First-principles data

compound & space group & case & functional & remark & axial ⁹¹Zr hyperfine coupling b (A∥ = a + 2b) [MHz] \\
\hline
baddeleyite (ZrO2) & - & complex of a N-on-O substitution and a N-on-O substitution (NO–NO), charge -1, spin 1/2, on the O site with 4 Zr at a mean 2.21 Å and the O site with 4 Zr at a mean 2.21 Å, about Ci symmetry, nucleus: Zr with 6 O at 2.05 to 2.30 Å and 1 N at 2.18 Å, 2.18 Å from the atom with the most spin, mean of 2 alike & HSE06 & this charge is never the stable one; the isotropic part lacks core polarization & -2.67 \\
ordered Hf0.5Zr0.5O2 & Pc & complex of a W-on-Hf substitution and an Al-on-Zr substitution (WHf–AlZr), polar orthorhombic phase, Hf and Zr in alternate (001) planes, charge -2, spin 3/2, about C1 symmetry, nucleus: Zr with 7 O at 2.05 to 2.24 Å, 3.42 Å from the atom with the most spin & r2SCAN on HSE06 geometries & hardly checked against measurements for such a metal; the isotropic part lacks core polarization; in a test radical the isotropic part was over 25% off the all-electron value & 0.29 \\